Crystal	System	Method	Remark	Thermodynamic threshold energy at 0 K [eV]
gas-phase dissociative electron attachment e⁻ + MoPhCl5 → MoPhCl4⁻ + Cl	-	B2GP-PLYP-D3(BJ)//ωB97X-D3(BJ)	not checked against measurements	-2.14
the gas-phase dissociative electron attachment e⁻ + BH2Me → BHMe⁻ + H	-	PBE0-D3(BJ)//ωB97X-D3(BJ)	not checked against measurements	4.38
gas-phase DEA channel AcOH + e⁻ → CH3CO⁻ + OH	parent molecule: acetic acid	B2GP-PLYP-D3(BJ)//ωB97X-D3(BJ)	not checked against measurements	4.27
dissociative electron ionisation of an isolated COBr2 molecule into CBr2⁺, atomic oxygen and 2 outgoing electrons	-	B2GP-PLYP-D3(BJ)//ωB97X-D3(BJ)	not checked against measurements	15.93